Calculated properties

LAK predicts that Cl6 Rb2 Zr1 (space group No. 164) has a calculated band gap of 4.11 eV. MN12-SX predicts that Ag1 Cl4 H2 Rb1 (space group No. 23) has a calculated smallest direct gap of 4.459 eV. PET-OMAD-S (machine-learned potential) predicts that Rh1 V1 Zn1 (space group No. 129) (remark: without LO-TO splitting) has a highest zone-center phonon of 308 cm⁻¹. MS0 gives zinc blende Si0.5Ge0.5 (space group No. 216) (-0.5% uniaxial strain along [110]) an energy relative to the unstrained cell of 0.284 meV/atom and a uniaxial stress, positive in tension of -0.780 GPa. r2SCAN gives N3 Ta2 W1 (space group No. 190) a density of 14.52 g/cm³, a mean distance to the nearest neighbour of 2.069 Å, a lattice constant a of 5.179 Å, a lattice constant c of 5.786 Å and a mean distance from the W site to its 6 nearest neighbours of 2.155 Å. PBEsol gives Ag3 Se4 V1 (space group No. 215) a calculated band gap of 0.61 eV. LDA predicts that InGaN2 (space group R-3m) (at 6 GPa) has a volume of 10.4 Å³ per atom. r2SCAN gives Ti2 Zn1 Zr1 (space group No. 99) a formation energy of -0.12 eV per atom. HISS predicts that In4 Pb3 Sn1 (space group No. 21) has a calculated band gap of 0.00 eV. r2SCAN predicts that ordered Ba0.25Ca0.75Pb2 (space group No. 155) has a volume of 37.1 Å³ per atom. Experimentally, unstrained SiC (3C, F-43m) has a smallest direct gap of 6.0 eV (298 K). HSE06 gives 33R-SiC (space group No. 160) (-1.5% biaxial strain in the (0001) plane) a calculated smallest direct gap of 4.121 eV. Measurements on CuInSe2 (I-42d) find a formation enthalpy of -200 kJ/mol. LDA predicts that CuAu-ordered CuInSe2 (remark: doubtful: it includes the strain energy of another functional's geometry) has a formation energy of -0.39 eV per atom. Experiment gives BaO (Fm-3m) a band gap of 3.98 eV (NaCl structure, 2 K, direct, at X). HSE06 predicts that rock salt BaO has a calculated band gap of 3.35 eV. r²SCAN+D3(BJ) gives Pt3Se4Te2 (space group P3m1) (+1.6% uniaxial strain along [11-20], other dimensions held) a lowest optical phonon at the zone centre (negative if imaginary) of 27.91 cm⁻¹. HSE06+BSE gives F6 In1 Sb1 (space group No. 12) (+2.25% shear strain between [100] and [010]) a binding energy of the lowest direct exciton of 0.955 eV, an energy of the lowest bright exciton of 3.926 eV and a refractive index at 589 nm with excitons of 1.839. SevenNet-l3i5 (machine-learned potential) gives Cu1 Sr1 (space group No. 166) (-3% uniaxial strain along [0001]) (remark: without LO-TO splitting) a highest zone-center phonon of 195 cm⁻¹.